rev-vdW-DF2 run on CH3C(C)NH2(ads) on CoSi2(110) with Co/Si termination finished: smallest bond length between C of the adsorbate and Si of the surface = 1.85 Å, longest carbon-carbon bond length in the adsorbate = 1.50 Å, adsorbate C–H bond length = 1.10 Å, adsorbate C–N bond length = 1.36 Å, longest intra-adsorbate N-H bond length = 1.02 Å
rev-vdW-DF2 run on CH3CH2CH2CH adsorbed on Mo/Si-terminated tetragonal MoSi2(110) finished: smallest bond length between C of the adsorbate and Si of the surface = 1.94 Å, smallest bond length between C of the adsorbate and Mo of the surface = 2.43 Å, smallest bond length between H of the adsorbate and Mo of the surface = 1.96 Å, adsorbate C–H bond length = 1.19 Å, longest carbon-carbon bond length in the adsorbate = 1.53 Å